When Cd substituting for In (site 2 of 3) in Ag2In5 (I4/mmm) (1 in 25) is calculated with PET-MAD-S 1.6 (machine-learned potential), the substitution energy E_sub is -0.05 eV. We ran N12 on a K atom occupying a Sr lattice site in PdSrF4 (I4/mcm, #140) (1 in 4) (remark: doubtful: it includes the strain energy of another functional's geometry) and found that its substitution energy E_sub is 4.45 eV. When Bi substituting for Nb (site 1 of 2) in ZrNb2MoS8 (P3m1) (1 in 6) is calculated with HSE (remark: doubtful: it includes the strain energy of another functional's geometry), the substitution energy E_sub is 4.99 eV. When a Na atom occupying an Al lattice site in AlN (1 in 24) is calculated with r²SCAN, the substitution energy E_sub is 7.52 eV. When a H atom occupying an O lattice site (4-fold site) in ferroelectric orthorhombic HfO2 (1 in 16) is calculated with r2SCAN+D3(BJ), the substitution energy E_sub is 6.40 eV. We ran PET-MAD-S 1.6 (machine-learned potential) on a P atom occupying a Ge lattice site (site 3 of 5) in SnGe5Si8 (Imm2, #44) (1 in 10) and found that its substitution energy E_sub is 0.35 eV. We ran vdW-DF-cx on a Co atom occupying a Ni lattice site (site 3 of 3) in Ni7W (P-6m2, #187) (1 in 21) (remark: doubtful: it includes the strain energy of another functional's geometry) and found that its substitution energy E_sub is 0.13 eV. When a Ti atom occupying a Ga lattice site (site 2 of 4) in Ga4CdP4S (Cm, #8) (1 in 12) is calculated with MACE-MPA-0 (machine-learned potential), the substitution energy E_sub is 0.10 eV. When a Ga atom occupying a Ge lattice site (next to 1 S) in Ge2STe (Pmc21, #26) (1 in 16) is calculated with rVV10, the substitution energy E_sub is 0.08 eV. When P substituting for Ge (next to 1 Ge and 3 Sn) in Sn5Ge7 (P3) (1 in 21) is calculated with MACE-MPA-0 (machine-learned potential), the substitution energy E_sub is -0.11 eV. When a Pb atom occupying a Mg lattice site (site 5 of 7) in AlZrMg14 (Amm2, #38) (1 in 28) is calculated with LDA (remark: doubtful: it includes the strain energy of another functional's geometry), the substitution energy E_sub is -0.21 eV. When a Mo atom occupying a Cu lattice site in stannite-type SnHgCu2Te4 (1 in 8) is calculated with r²SCAN (remark: doubtful), the substitution energy E_sub is 2.37 eV. When an In atom occupying a Mg lattice site (next to 8 Pt and 4 Zn) in ZnPt4Mg3 (C2/m, #12) (1 in 12) is calculated with HSE, the substitution energy E_sub is 0.75 eV. When a Bi atom occupying a Te lattice site in rock-salt SnTe (1 in 16) is calculated with GGA-PBEsol (remark: doubtful), the substitution energy E_sub is 0.92 eV. When a Si atom occupying a Sb lattice site (site 3 of 3) in In6AsSb5 (P-1, #2) (1 in 10) is calculated with LDA (remark: doubtful: it includes the strain energy of another functional's geometry), the substitution energy E_sub is 0.88 eV. When an Ir atom occupying a Pt lattice site in In3Pt2Ca3 (P31m, #157) (1 in 6) is calculated with LDA (remark: doubtful: it includes the strain energy of another functional's geometry), the substitution energy E_sub is 1.29 eV. When Li substituting for Al (next to 1 C and 3 N) in Al8C3N4 (R-3m) (1 in 24) is calculated with optPBE-vdW (remark: doubtful: it includes the strain energy of another functional's geometry), the substitution energy E_sub is 2.73 eV. We ran r2SCAN+D3(BJ)-ATM on Sc substituting for Zr in Hf2ZrRhAu2Al3 (Amm2) (1 in 4) and found that its substitution energy E_sub is -0.13 eV. We ran GGA-PBEsol on Y substituting for Ba in KBa4Bi3O (Fmmm) (1 in 16) (remark: doubtful: a missing or small moment may come from starting with too little spin, or none) and found that its substitution energy E_sub is 0.36 eV. We ran r²SCAN on an In atom occupying a Sn lattice site in Sn3ZnZr5 (P63/mcm, #193) (1 in 12) and found that its substitution energy E_sub is 0.74 eV. When a Pd atom occupying a Si lattice site in chalcopyrite CdSiAs2 (I-42d, #122) (1 in 8) is calculated with optB88-vdW (remark: doubtful: it includes the strain energy of another functional's geometry), the substitution energy E_sub is 1.49 eV. We ran PET-OMAD-S (machine-learned potential) on a Na atom occupying a Ti lattice site in TiZrTe4 (P2/m, #10) (1 in 4) (remark: doubtful: it includes the strain energy of another functional's geometry) and found that its substitution energy E_sub is 2.04 eV. When a Pt atom occupying an In lattice site in wolframite NbInO4 (1 in 8) is calculated with MACE-MPA-0 (machine-learned potential), the substitution energy E_sub is 3.90 eV. When an O atom occupying a N lattice site (4-fold site) in Ca3Li4Si2N6 (C2/m, #12) (1 in 12) is calculated with HSE (remark: doubtful: it includes the strain energy of another functional's geometry), the substitution energy E_sub is -0.51 eV.